## CuCoO₂ delafossite, (011̄2) surface plane, spin polarization neglected
r²SCAN results
γ_surf: 1.3 J/m2

## CaTiVCoCu (P3m1)
r²SCAN results
remark: the magnetic order is undecided
largest atomic magnetic moment: 1.38 μ_B
saturation magnetisation μ_0M_s: 0.08 T
absolute value of the spin polarization at E_F: 24 %